Computed values

crystal & symmetry & method & result \\
\hline
BaPt$_{3}$GaSi & Cmcm & r²SCAN & plasma frequency 4.36 eV; rms Fermi velocity 7.33 ×10⁵ m/s; resistivity times mean free path 20.6 ×10⁻¹⁶ Ω m²; lowest plasma frequency 2.28 eV; highest plasma frequency 5.81 eV; resistivity times mean free path along best axis 13.2 ×10⁻¹⁶ Ω m² \\
C8H20Br2CoO6 & P-1 & r2SCAN+rVV10 & other spins edge below the valence band top 0.49 eV; other spins edge above the conduction band bottom 2.65 eV \\